According to r²SCAN, a Ga atom (bonded to 4 O at 1.83 to 1.89 Å) (the higher in coupling of 2 such) in amorphous oxide with a metal composition of In:Ga:Zn = 1:2:1 (pristine, quenched model 4) (remark: such values missed their lab check; a learned potential made the glass) has a quadrupole coupling C_Q of ⁷¹Ga of 24.4 MHz and a field-gradient asymmetry η of 0.57.